First-principles data

According to B2GP-PLYP-D3(BJ)//ωB97X-D3(BJ), the gas-phase dissociative ionization e⁻ + InMe2(CH2Ph) → InMe(CH2Ph) + CH3⁺ + 2 e⁻ (remark: not checked against measurements) has a thermochemical threshold energy at 0 K of 12.35 eV.
At the HISS level, an O vacancy with added F near the interface of amorphous SiO2 on amorphous InGaZnO4 (0.7 Å into the amorphous InGaZnO4 from interface 2) (remark: one site in one model; a lower structure may be missing; not checked against measurements) shows a passivation reaction energy (negative if exothermic) exchanging atoms with F2 molecules (Fermi level at mid-gap of amorphous InGaZnO4) of -3.05 eV and a passivation reaction energy (negative if exothermic) from HF, releasing 1/2 H2 (Fermi level at mid-gap of amorphous InGaZnO4) of -0.01 eV.
At the RPBE//r2SCAN+rVV10 level, the reaction BuSH → SH* + C4H9* (BuSH = butanethiol) on bare Cu(111) (0.88 nm² cell) (remark: r2SCAN+rVV10 missed its lab check on barriers) shows an activation barrier (from the adsorbed state) of 1.10 eV and a transition-state energy (relative to the separated reactants) of 1.32 eV.
According to B2GP-PLYP-D3(BJ)//ωB97X-D3(BJ), the gas-phase dissociative ionization e⁻ + Si(NH2)(OMe) → Si(OMe)⁺ + NH2 + 2 e⁻ (remark: not checked against measurements) has a thermochemical threshold energy at 0 K of 10.54 eV.